Simulation summary

SiI adspecies on the Si termination of TaSi$_{2}$(10-12) was studied in RPBE//rev-vdW-DF2 (remark: the same calculation in rev-vdW-DF2 missed its lab check), where its formation energy referenced to gas-phase SiH$_{4}$, HI and H$_{2}$ equals -1.11 eV.

Within optB88-vdW//rev-vdW-DF2, Ti(CH$_{3}$NCH$_{2}$)/C54-TiSi$_{2}$(111) (Si-terminated) (remark: the same calculation in rev-vdW-DF2 missed its lab check) is found to have an E$_{form}$ using solid Ti and CH$_{4}$, NH$_{3}$ and H$_{2}$ gases as references of 0.93 eV.

Within rev-vdW-DF2, the SiH$_{3}$/Ru(10-11) adsorption system (remark: this method missed its lab check; some starts fell apart, so it may be short-lived) is found to have a formation energy (reference species: SiH$_{4}$(g), H$_{2}$(g)) of -2.59 eV.

Within rev-vdW-DF2, the CHC(C)CH/Mo(111) adsorption system (remark: this method missed its lab check) is found to have a formation energy (reference species: CH$_{4}$(g), H$_{2}$(g)) of 3.41 eV.

Ir(CH3NC(CH2)NCH3)(CO)2 adsorbed on Si-terminated IrSi(011) (axes b < a < c) was studied in rev-vdW-DF2 (remark: this method missed its lab check), where its E$_{f}$ [Ir(s)/CH$_{4}$(g)/NH$_{3}$(g)/H$_{2}$O(g)/H$_{2}$(g) references] equals 6.01 eV.

Mo(NH3)I adsorbed on Mo/N-terminated β-Mo2N(001) was studied in RPBE//rev-vdW-DF2 (remark: the same calculation in rev-vdW-DF2 missed its lab check), where its E$_{form}$ using solid Mo and HI, NH$_{3}$ and H$_{2}$ gases as references equals -0.86 eV.

Within optB88-vdW//rev-vdW-DF2, SiHBr adsorbed on Si-terminated hexagonal MoSi2(10-11) (remark: the same calculation in rev-vdW-DF2 missed its lab check) is found to have a formation energy referenced to gas-phase SiH$_{4}$, HBr and H$_{2}$ of -1.73 eV.

the chlorine-on-oxygen substitutional defect in amorphous indium-gallium-zinc oxide (In:Ga:Zn molar ratio of 3:1:1) (O site originally coordinated by Ga (1.87 Å) and three In (2.18, 2.25, 2.30 Å), E$_{F}$ at the CBM, referenced to ½Cl$_{2}$ and ½O$_{2}$) was studied in HSE06 (relaxed in HSE06) (remark: a learned potential made the glass; not checked against measurements; one site in one model), where its formation energy in charge state +1 equals 2.61 eV.